HSE06 on r2SCAN+rVV10 geometries run on perovskite SrTiO3 with 2 In for Ti and 1 O vacancy in 8 formula units, lowest arrangement found, stress-free, space group P1 (remark: not checked against measurements) finished: calculated energy band gap = 3.6 eV
r2SCAN + T-matrix and Boltzmann transport run on cubic BAs, B-site Sb (SbB), electrically neutral (remark: this method missed its lab check; rough, as it's largely extrapolated to long waves; rough, as its electronic state depends on the k-points; rough, as an atom is too loosely held to be harmonic) finished: phonon thermal conductivity at 300 K and a defect density of 1 × 10²¹ cm⁻³ = 17.8 W/m·K
r2SCAN run on amorphous In-Zn-O with In:Zn = 1:3, O atom (bonded to 2 In and 2 Zn; 2.43 Å from the defect) at interstitial H (charge -1; as a hydroxyl; nearest metals Zn at 2.2 Å, Zn at 2.3 Å, In at 2.5 Å, In at 2.6 Å and In at 2.6 Å) (remark: such values missed their lab check; a learned potential made the glass; it may ionize in a larger cell; metals trap two of the electrons, and in HSE06 such forms are almost never as stable as charge +1; includes a lasting rearrangement of the glass) finished: C_Q (e²qQ/h) of ¹⁷O = 1.83 MHz, quadrupolar asymmetry = 0.17
HSE06 run on interstitial O in amorphous In-Ga-Zn oxide (In:Ga:Zn = 5:1:3), at a site where it rests at charge 0 as a peroxide ion, with O bonded to Zn at 2.02 Å, Zn at 2.03 Å, In at 2.40 Å, and O bonded to In at 2.13 Å, In at 2.14 Å (remark: a learned potential made the glass; not checked against measurements, and a related check on crystals missed; a single hole may be bound too weakly; one site in one model; includes a lasting rearrangement of the glass) finished: correlation energy U including structural relaxation = -0.82 eV
ωB97X-D3(BJ) run on gas-phase ligand-exchange reaction TiI4 + Al(CH3)2Cl → TiClI3 + Al(CH3)2I finished: entropy of reaction at 298 K and 1 bar = 17.4 J/(mol K), reaction zero-point energy change ΔE_ZPE = 0.3 kJ mol⁻¹
harmonic transition-state theory on RPBE//rev-vdW-DF2 run on bond-breaking step MoO2Cl2* → MoO2Cl* + Cl* on oxygen-precovered molybdenum (110), 6.2 O nm⁻², periodic surface cell of 1.12 square nanometres (remark: the layer rearranges into a higher form than its reference, and a lower one may exist; an adsorbed state may be short-lived; it may split as it lands; no saddle, and the path may rise further; may be too fast, as any rise to the separated fragments isn't counted) finished: log10 k_fwd (s⁻¹) at 200 °C = 13.0, log10 k_fwd (s⁻¹) at 300 °C = 13.1, log10 k_fwd (s⁻¹) at 400 °C = 13.1
rev-vdW-DF2//r2SCAN+rVV10 run on clean TiN(100), WCl5 adsorbed on a full inhibitor layer of aniline (bound by aniline → C6H6N* + ½ H2; 4.5 per nm²), less one molecule per cell,, 1.78 nm² periodic slab model (remark: not checked against measurements; the adsorbed precursor is ionized, so this holds only at about one per cell) finished: adsorption energy of the intact molecule, negative when bound = -0.86 eV
r2SCAN ΔSCF on r2SCAN+rVV10 geometries run on hydroxyl-covered monoclinic HfO2(-111) with OH densities of 2.3 nm⁻² (terminal) and 2.3 nm⁻² (bridging), N atom (in C4H11HfN2; bonded to 2 C and Hf, and to Hf of the surface; N-C 1.46 to 1.48 Å, N-Hf 2.15 Å, N-surface Hf 2.27 Å) of the adsorbed product of the step O-Hf(NMe2)3* → O-Hf(NMe2)(NMeCH2)* + HNMe2 (earlier: Hf(NMe2)4 binds at O-H and loses NMe2 as HNMe2), areal coverage of 0.76 per square nanometer (remark: its lab check passed, but had no case like this; the product may have lower forms) finished: EB(N 1s) (adsorbate-free surface E_vac = 0, calibrated to one experimental line) = 402.84 eV
r2SCAN+rVV10 + transition-state theory with a kT/h prefactor run on a C dangling bond (backed by three Si) near the interface of SiO2 on the polar faces of 4H-SiC, 0.8 Å into the 4H-SiC from interface 2, the C face, (000-1), of 4H-SiC against SiO2, total charge 0, reaction: C• + HF → C-F + H (remark: one path at one site in one model; not checked against measurements) finished: log10 of the ZPE-corrected forward rate constant in s⁻¹ at 125 °C = -23.5, log10 of the ZPE-corrected forward rate constant in s⁻¹ at 400 °C = -8.4, decadic logarithm of the ZPVE-corrected rate constant of the reverse reaction in s⁻¹ at 125 °C = 5.1, decadic logarithm of the ZPVE-corrected rate constant of the reverse reaction in s⁻¹ at 400 °C = 8.5
LDA run on r-TiO2 (rutile phase), (100) film at -0.5% biaxial strain, space group Pnnm (remark: not checked against measurements) finished: ΔE_strain relative to the unstrained structure = 1.4 meV per formula unit, average biaxial stress (+ tensile, − compressive) = -1.6 GPa
ωB97M(2)//PBE0-D3(BJ) run on gas-phase reaction Rh(iPr-amd)3 → Rh(iPr-amd)2 + iPr-amd, iPr-amd: N,N'-diisopropylacetamidinato (remark: not checked against measurements) finished: DH_298 (bond dissociation enthalpy) = 292.9 kJ mol⁻¹
transition-state theory on rev-vdW-DF2//r2SCAN+rVV10 run on clean Ru(0001), triisobutylaluminium adsorbed, surface cell area 1.57 nm², p = 10 Pa (remark: this method missed its lab check on desorption) finished: common logarithm of the fraction of sites occupied by the intact molecule at equilibrium at 250 °C, disregarding reactions = 0.0
r2SCAN-D4/SMD//B3LYP-D4 run on the aqueous cleavage of the Si-O bond of Si(OSiH3)3-OH (a cluster model of SiO2) by NH3, 3 further explicit waters, etchant at 1 mol/L, associative path (remark: this method missed its lab check) finished: Gibbs free energy change for forming the third intermediate (adduct) from the isolated reactants at 25 °C = 74.0 kJ mol⁻¹, ΔG‡ of TS4 (Si–O bond scission) measured from the separated reactants at 25 °C = 82.0 kJ mol⁻¹
HSE06 on r2SCAN geometries run on In2O3 in the amorphous phase, O atom (bonded to 4 In at 2.12 to 2.22 Å), pristine, quenched model 2 (remark: such values missed their lab check; a learned potential made the glass) finished: C_Q (e²qQ/h) of ¹⁷O = -2.19 MHz
r2SCAN with HSE06 band edges run on ordered Hf0.5Zr0.5O2 in P21, interstitial Zn atom (Zn_i), ordered alloy (remark: a lower state may be missing; the host's gap may be too narrow) finished: (2+/0) thermodynamic transition level above the valence band edge = 4.21 eV, (2+/0) thermodynamic transition level below the conduction band edge = 1.49 eV
HSE06 run on an N dangling bond (backed by two Si) near the interface of Si2N2O on Si(001), 4.7 Å into the amorphous Si2N2O from interface 2 (remark: one site in one model; one charge is only metastable; this method missed its lab check) finished: charge transition level above the Si VBM for 0 → -1, at the fixed geometry of the initial charge state = 0.68 eV, reorganization energy in the final charge state, q = 0 → -1 = 1.01 eV, mass-weighted displacement ΔQ between charge states 0 and -1 = 1.8 amu^½ Å